Simulation summary

## amorphous InGaZnO4, Zn atom (neighbours O at 1.85, 1.89 and 1.93 Å; nearest metal Ga at 3.00 Å; 3.32 Å from the defect) at an O vacancy (charge +2; the missing O was bonded to 1 Ga and 2 Zn; nearest metals Zn at 1.9 Å, Ga at 2.1 Å, Zn at 2.6 Å, Zn at 2.8 Å and Zn at 3.3 Å)
LAK ΔSCF on r2SCAN geometries results
remark: not checked against measurements; a learned potential made the glass; without the cell's charged background, about 0.2 eV higher per unit of positive charge
core-level Zn 2p binding-energy shift (relative to its element's mean in the defect-free film): 0.31 eV